DFT results

Calculations on In2SbAs (space group P-4m2) (temperature: 300) with Boltzmann equation in the hybrid HSE06 (remark: without scattering by electrons) yield an average lattice thermal conductivity at 300 K from the Boltzmann transport equation (HSE06) of 14.39 W/(m·K), a LTC in the most thermally resistive direction at 300 K from the phonon Boltzmann equation at the HSE06 level of 13.42 W/(m·K) and a lattice thermal conductivity anisotropy ratio κ_max/κ_min at 300 K (BTE, HSE06) of 1.11.